DFT-r2SCAN gives an ordered alloy with Si on 1 of 8 As sites in GaAs (F-43m, no. 216) (neutral Ga8As7Si cell of symmetry F-43m, in shear on (111) along [11-2], other stresses relaxed) a distance between the Ga-As neighbours that the load stretches most (at 0% shear strain) of 2.463 Å, a distance between the Ga-As neighbours that the load stretches most (at 1.4% shear strain) of 2.465 Å, a distance between the Ga-As neighbours that the load stretches most (at 3.5% shear strain) of 2.469 Å, a distance between the Ga-As neighbours that the load stretches most (at 7% shear strain) of 2.475 Å, a distance between the Ga-As neighbours that the load stretches most (at 10.5% shear strain) of 2.485 Å and a distance between the Ga-As neighbours that the load stretches most (at 14% shear strain) of 2.494 Å.